Calculated properties

gaseous Cu(nacnac)(OH2), name: aqua(N,N'-dimethyl-2,4-pentanediiminato)copper by ωB97X-D3(BJ) → ZPVE 5.939 eV
gaseous PCl2(NiPr2), name: dichloro(diisopropylamino)phosphine by ωB97X-D3(BJ) → ZPVE 5.476 eV
gaseous Cr(CO)5(CNMe)⁻, doublet, in loosely held pieces, anion of: pentacarbonyl(methyl isocyanide)chromium by ωB97X-D3(BJ) → ZPVE 2.391 eV